DFT results

Formula; Space group; System; Method; Remark; Result
MoW3; No. 129; fixed Ta3Mo cell; HSE06 hybrid DFT; doubtful; mean density of states in a window of roughly ±0.2 eV centred on E_F 0.379 states/eV per atom
kotulskite (PdTe); P63/mmc; -; DFT-LDA; -; "mean density of states in a window of roughly ±0.2 eV centred on E_F 0.499 states/eV per atom; mean magnitude of the group velocity on the Fermi surface 5.963 10⁵ m/s"
Al5Rh3Pt2; No. 123; -; optB86b-vdW; -; mean density of states in a window of roughly ±0.2 eV centred on E_F 0.416 states/eV per atom
Ti3Ir2Pd; P4/mmm; -; vdW-DF-cx; -; mean density of states in a window of roughly ±0.2 eV centred on E_F 1.135 states/eV per atom
Ge4C; No. 160; -; rev-vdW-DF2; -; mean density of states in a window of roughly ±0.2 eV centred on E_F 0.135 states/eV per atom
InCr2B2; No. 65; -; v2-sregTM; -; mean density of states in a window of roughly ±0.2 eV centred on E_F 0.736 states/eV per atom
elemental bismuth-I; -; ε_biax = -0.8% in the (11-20) plane; r2SCAN+D4; -; mean density of states in a window of roughly ±0.2 eV centred on E_F 0.075 states/eV per atom
ZrS (zirconium monosulfide); No. 129; ε_biax = +0.8% in the (110) plane; rSCAN; -; "mean density of states in a window of roughly ±0.2 eV centred on E_F 0.667 states/eV per atom; ΔE vs. the undeformed cell 1.964 meV atom⁻¹; average in-plane stress (tensile positive) 2.196 GPa"
ZnAuCa4; No. 123; -; r2SCAN meta-GGA; -; "mean density of states in a window of roughly ±0.2 eV centred on E_F 0.834 states/eV per atom; orientationally averaged unscreened plasma frequency 4.343 eV; ω_p (basal plane) 4.279 eV; c-axis Drude plasma frequency 4.466 eV; ρ × λ (directional average) 15.76 10⁻¹⁶ Ω m²; product of resistivity and electron mean free path in the ab plane 15.73 10⁻¹⁶ Ω m²"
NbW; Cmmm; -; HSE06 hybrid DFT; -; "mean density of states in a window of roughly ±0.2 eV centred on E_F 0.617 states/eV per atom; mean magnitude of the group velocity on the Fermi surface 7.585 10⁵ m/s"
Al3Ru2Ti; No. 123; -; vdW-DF-cx; -; mean density of states in a window of roughly ±0.2 eV centred on E_F 0.743 states/eV per atom
Pd2Te; No. 194; -; r2SCAN meta-GGA; -; "mean density of states in a window of roughly ±0.2 eV centred on E_F 0.593 states/eV per atom; orientationally averaged unscreened plasma frequency 6.125 eV; ω_p (basal plane) 5.936 eV; c-axis Drude plasma frequency 6.487 eV; ρ × λ (directional average) 9.500 10⁻¹⁶ Ω m²; product of resistivity and electron mean free path in the ab plane 10.32 10⁻¹⁶ Ω m²"
InPd3Mg3; No. 166; -; HISS; -; mean density of states in a window of roughly ±0.2 eV centred on E_F 0.281 states/eV per atom
AgRhMg4; No. 123; 1.5 GPa; HSE06 hybrid DFT; -; mean density of states in a window of roughly ±0.2 eV centred on E_F 0.224 states/eV per atom
Y3MgO; No. 221; fixed MgLa3O cell; HSE06 hybrid DFT; -; mean density of states in a window of roughly ±0.2 eV centred on E_F 0.486 states/eV per atom
Pd2SrSiAs; No. 107; -; HSE12; -; "mean density of states in a window of roughly ±0.2 eV centred on E_F 0.316 states/eV per atom; G_Hill 48.60 GPa; Young's modulus (Voigt–Reuss–Hill average) 125.8 GPa; C11 173.3 GPa; C12 48.29 GPa; C13 78.03 GPa"
Co2RuAl3; P4/mmm; -; DFT-LDA; -; mean density of states in a window of roughly ±0.2 eV centred on E_F 0.457 states/eV per atom
AlIn; No. 63; -; LAK; doubtful; mean density of states in a window of roughly ±0.2 eV centred on E_F 0.365 states/eV per atom
L12 ZrPt3; Pm-3m; -; DFT (PBEsol); -; "mean density of states in a window of roughly ±0.2 eV centred on E_F 0.163 states/eV per atom; mean magnitude of the group velocity on the Fermi surface 3.787 10⁵ m/s; orientationally averaged unscreened plasma frequency 2.348 eV; ρ × λ (directional average) 57.98 10⁻¹⁶ Ω m²"
GeHgSeTe; No. 187; -; v2-sregTM; -; mean density of states in a window of roughly ±0.2 eV centred on E_F 0.079 states/eV per atom
PtNb2; No. 140; 9 GPa; HSE06 hybrid DFT; -; mean density of states in a window of roughly ±0.2 eV centred on E_F 0.665 states/eV per atom
Sn2Ag2LaBa; No. 164; -; DFT (PBEsol); -; "mean density of states in a window of roughly ±0.2 eV centred on E_F 0.407 states/eV per atom; G_Hill 28.84 GPa; Young's modulus (Voigt–Reuss–Hill average) 72.49 GPa; C11 115.2 GPa; C12 29.93 GPa; C13 30.87 GPa"
AuAsSe; No. 8; -; rVV10; -; mean density of states in a window of roughly ±0.2 eV centred on E_F 0.317 states/eV per atom
GaRhSr2; No. 160; -; GAM; -; mean density of states in a window of roughly ±0.2 eV centred on E_F 0.715 states/eV per atom
In3PSb2; No. 156; -; SCAN; -; mean density of states in a window of roughly ±0.2 eV centred on E_F 0.046 states/eV per atom
NiRh3La2; No. 166; -; mBEEF; -; mean density of states in a window of roughly ±0.2 eV centred on E_F 0.544 states/eV per atom
Al2PdSe4; No. 111; -; DFT (PBEsol); -; "mean density of states in a window of roughly ±0.2 eV centred on E_F 0.642 states/eV per atom; G_Hill 8.17 GPa; Young's modulus (Voigt–Reuss–Hill average) 23.02 GPa; C11 50.60 GPa; C12 46.52 GPa; C13 30.72 GPa"
CaEu4Ba; No. 123; -; r2SCAN meta-GGA; -; "mean density of states in a window of roughly ±0.2 eV centred on E_F 1.471 states/eV per atom; spin polarization around the Fermi energy 53.51 %; maximum local spin moment 7.587 Bohr magnetons"
BaMg3La2; P4/mmm; -4.5% uniaxial strain along [110], other dimensions held; DFT (PBEsol); -; "mean density of states in a window of roughly ±0.2 eV centred on E_F 0.905 states/eV per atom; ΔE vs. the undeformed cell 13.74 meV atom⁻¹; uniaxial tensile stress (negative in compression) -3.115 GPa"
Al2In3N2As3; No. 160; -; TPSS; -; mean density of states in a window of roughly ±0.2 eV centred on E_F 0.072 states/eV per atom
NbTiSi2; No. 12; -; optB86b-vdW; -; "mean density of states in a window of roughly ±0.2 eV centred on E_F 0.555 states/eV per atom; mean magnitude of the group velocity on the Fermi surface 4.715 10⁵ m/s"
YAgMgCa; No. 216; ε_[110] = +3.6%, uniaxial; DFT (PBEsol); -; "mean density of states in a window of roughly ±0.2 eV centred on E_F 0.750 states/eV per atom; mean magnitude of the group velocity on the Fermi surface 3.981 10⁵ m/s; ΔE vs. the undeformed cell 5.902 meV atom⁻¹; uniaxial tensile stress (negative in compression) 2.091 GPa"